tetragonal Mn4Al3GaGe4 (I4mm, tetragonal) was studied in PBEsol, where its isotropic aggregate VS equals 3.247 km s⁻¹ and its Debye temperature (elastic) equals 443.4 K.

Within MACE-MPA-0 (machine-learned potential), triclinic MgCdZnSe3 (P1, triclinic) is found to have an isotropic aggregate VS of 1.988 km s⁻¹ and a Debye temperature (elastic) of 221.6 K.

tetragonal Sc6Ru2LiAg3 (I4mm, tetragonal) was studied in PET-OMat-S (machine-learned potential), where its isotropic aggregate VS equals 2.425 km s⁻¹ and its Debye temperature (elastic) equals 302.3 K.

orthorhombic K2Mg3SiP4 (C222, orthorhombic) was studied in PBEsol, where its isotropic aggregate VS equals 2.583 km s⁻¹ and its Debye temperature (elastic) equals 298.1 K.

monoclinic Cu2In2Te3S (C2, monoclinic) was studied in r2SCAN, where its isotropic aggregate VS equals 2.000 km s⁻¹ and its Debye temperature (elastic) equals 220.0 K.

CaZr2SeO8 (Cmmm) was studied in HISS, where its isotropic aggregate VS equals 4.493 km s⁻¹ and its Debye temperature (elastic) equals 654.7 K.

orthorhombic Ba4In2AlGaO10 (Imm2, orthorhombic) was studied in PBEsol, where its isotropic aggregate VS equals 2.934 km s⁻¹ and its Debye temperature (elastic) equals 392.6 K.

orthorhombic Pd2Pt3Ag4 (Fmm2, orthorhombic) was studied in EAM (force field), where its isotropic aggregate VS equals 1.822 km s⁻¹ and its Debye temperature (elastic) equals 246.1 K.

In4AlGaN6 (Pm) was studied in SOGGA11, where its isotropic aggregate VS equals 3.039 km s⁻¹ and its Debye temperature (elastic) equals 421.2 K.

monoclinic Cd4SbAs3Br4 (Cm, monoclinic) was studied in r2SCAN+D3(BJ) (remark: doubtful: it relaxed to a cell whose proportions differ from the given one's by over 8%), where its isotropic aggregate VS equals 1.489 km s⁻¹ and its Debye temperature (elastic) equals 156.9 K.

Within PET-OMat-S (machine-learned potential), hexagonal Ba2Ga3Si (P6/mmm, hexagonal) is found to have an isotropic aggregate VS of 2.485 km s⁻¹ and a Debye temperature (elastic) of 267.3 K.

Within PBEsol, Rb2Li2CaZnSe4 (C222) is found to have an isotropic aggregate VS of 1.639 km s⁻¹ and a Debye temperature (elastic) of 182.0 K.

cubic Rb4HI3 (Pm-3m, cubic) was studied in LDA, where its isotropic aggregate VS equals 1.362 km s⁻¹ and its Debye temperature (elastic) equals 129.9 K.

Within PBEsol, trigonal Al2BP2As (P3m1, trigonal) is found to have an isotropic aggregate VS of 4.228 km s⁻¹ and a Debye temperature (elastic) of 531.4 K.

Within MACE-MPA-0 (machine-learned potential), MgCd3SeS3 (R3m) is found to have an isotropic aggregate VS of 1.867 km s⁻¹ and a Debye temperature (elastic) of 210.1 K.

orthorhombic MnReAl10 (Imm2, orthorhombic) was studied in HSE06, where its isotropic aggregate VS equals 3.955 km s⁻¹ and its Debye temperature (elastic) equals 538.0 K.

CoMn3Ni4 (P4/mmm) was studied in PBEsol (remark: not the ground state), where its isotropic aggregate VS equals 3.641 km s⁻¹ and its Debye temperature (elastic) equals 550.9 K.

monoclinic In3AlSbP3 (Pm, monoclinic) was studied in PET-OMAD-S (machine-learned potential), where its isotropic aggregate VS equals 2.308 km s⁻¹ and its Debye temperature (elastic) equals 259.7 K.

Within PET-MAD-S 1.6 (machine-learned potential), Mo8SiGe3 (P422) is found to have an isotropic aggregate VS of 3.243 km s⁻¹ and a Debye temperature (elastic) of 436.9 K.

Within MACE-MPA-0 (machine-learned potential), BaCaPdO4 (P2/m) is found to have an isotropic aggregate VS of 2.836 km s⁻¹ and a Debye temperature (elastic) of 365.9 K.

Within PET-OMAD-S (machine-learned potential), monoclinic Y6P3TeS2 (C2/m, monoclinic) is found to have an isotropic aggregate VS of 3.215 km s⁻¹ and a Debye temperature (elastic) of 376.8 K.

Within PBEsol, tetragonal CoNi2In3 (P4/mmm, tetragonal) is found to have an isotropic aggregate VS of 2.280 km s⁻¹ and a Debye temperature (elastic) of 310.5 K.

Within r2SCAN, orthorhombic GaAl2P2As (Imm2, orthorhombic) is found to have an isotropic aggregate VS of 3.867 km s⁻¹ and a Debye temperature (elastic) of 461.9 K.

MgHfZnGa (Pmmm) was studied in PBEsol, where its isotropic aggregate VS equals 2.729 km s⁻¹ and its Debye temperature (elastic) equals 349.8 K.

Within PET-OMAD-S (machine-learned potential), hexagonal ordered Ba0.875Sr0.125O (P-6m2, hexagonal) is found to have an isotropic aggregate VS of 2.167 km s⁻¹ and a Debye temperature (elastic) of 267.6 K.

triclinic InPS3Se (P1, triclinic) was studied in N12, where its isotropic aggregate VS equals 1.824 km s⁻¹ and its Debye temperature (elastic) equals 203.2 K.

triclinic Mg2Cd2Se3S (P1, triclinic) was studied in PBEsol, where its isotropic aggregate VS equals 1.446 km s⁻¹ and its Debye temperature (elastic) equals 165.8 K.

Within PBEsol, triclinic Rb2LuGaBrCl5 (P1, triclinic) is found to have an isotropic aggregate VS of 1.150 km s⁻¹ and a Debye temperature (elastic) of 123.0 K.

Within r2SCAN, VPt (P4/mmm) is found to have an isotropic aggregate VS of 3.198 km s⁻¹ and a Debye temperature (elastic) of 439.0 K.

orthorhombic Ta3OsRu2Fe3Zn3 (Imm2, orthorhombic) was studied in PET-OMat-S (machine-learned potential), where its isotropic aggregate VS equals 2.479 km s⁻¹ and its Debye temperature (elastic) equals 342.5 K.

Ga2Al3P2As3 (R3m) was studied in PBEsol, where its isotropic aggregate VS equals 3.365 km s⁻¹ and its Debye temperature (elastic) equals 398.6 K.

Within r2SCAN, K2TeO3 (Cc) is found to have an isotropic aggregate VS of 1.909 km s⁻¹ and a Debye temperature (elastic) of 233.5 K.